[transition-state theory on optB88-vdW//r2SCAN+rVV10] methylated amorphous SiO2 (a model of SiOCH), with 2.8 Si-CH3 and 1.4 OH per nm², tris(acetylacetonato)iridium adsorbed on a full inhibitor layer of (dimethylamino)trimethylsilane (bound by SiMe3(NMe2) + H* → SiC3H9* + C2H7N; 0.7 per nm²), 1.45 nm² cell, gas at 10 Pa (remark: not checked against measurements; crowded by its periodic images; one patch of a glass that a learned potential made; the slab may have a lower form; with estimated vibrations): log10 of the equilibrium fractional coverage by the intact molecule at 250 °C, ignoring reactions = -2.2